Crystal  Case  Functional  Remark  Result
tetragonal germanium(IV) oxide  palladium dopant on a germanium site, total spin moment of 0 μB in the 0 charge state and 1 μB in the -1 charge state  DD-r2SCAN + one-dimensional multiphonon theory with HSE06 coupling  from an extrapolated curve; such values missed their lab check badly, and real capture can be far faster  direct non-radiative multiphonon capture cross-section for electrons at 300 K, defect initially in charge state 0 7.3e-16 cm²
a single Ag adatom on monolayer 1T-HfSe2  -  DFT-PBEsol  the same calculation in r2SCAN+rVV10 missed its lab check on barriers  activation energy for adatom hopping along the easiest direction 0.256 eV